Computed values

InGaO3(11-20) deposited on cubic CdS(110) / r2SCAN+rVV10 / work of separation: 1.03 J/m² / shortest interatomic distance across the interface: 2.23 Å / interface dipole potential: -0.769 eV
YBiHf2O8 (P2, monoclinic) / r²SCAN / ε∞ (r2SCAN): 4.74
MgCu2(111) deposited on NaBr(100) / r2SCAN+rVV10 (remark: this method failed a lab check: work of separation) / work of separation: 0.487 J/m²
Ta on top of AlAs(110) / r2SCAN with HSE06 band edges (remark: this method failed a lab check: a barrier's change between two contacts on one III–V crystal; this method failed a lab check: a barrier's change between two nitrides or other such compounds on Si or Ge) / n-type SBH: 0.826 eV / p-type SBH: 1.17 eV
β-Ga2O3/β-AlGaO3 heterojunction, strained to β-Ga2O3 (−201) / a dielectric-dependent hybrid+SOC / conduction band offset ΔEc (positive if lower in the first layer): 0.850 eV / calculated band gap Eg of the first layer: 5.05 eV / calculated band gap Eg of the second layer: 6.05 eV
cubic HfO2(110)/NiWO4(120) heterostructure / r2SCAN+rVV10 with HSE06 band edges / valence band offset ΔEv (positive if lower in the substrate): 0.547 eV / conduction band offset ΔEc (positive if lower in the substrate): 2.09 eV
MgZnIn2N2S2 (Pca21, orthorhombic) / r²SCAN / bulk modulus K: 97 GPa
RuAl(110) deposited on B6P(10-11) / r2SCAN+rVV10 / shortest interatomic distance across the interface: 2.30 Å / interface dipole potential: -1.57 eV
MgTe(10-10)/Zn3Mo2O9(101) heterostructure, coincidence cell 2 / r2SCAN+rVV10 with HSE06 band edges / valence band offset ΔEv (positive if lower in the substrate): 1.74 eV / conduction band offset ΔEc (positive if lower in the substrate): 0.448 eV
P-6m2 WN(10-10) on F-43m GaSb(100) / r2SCAN+rVV10 with HSE06 band edges (remark: this method failed a lab check: a barrier's change between two metals on one substrate) / n-type SBH: 0.897 eV / p-type SBH: -0.283 eV
SnO2(100) deposited on SnSe2(0001) / r2SCAN+rVV10 / work of separation: 0.341 J/m² / shortest interatomic distance across the interface: 2.98 Å / interface dipole potential: 0.639 eV
Zr3P (Cmcm), (170) surface / r²SCAN / surface energy γ: 1.91 J/m²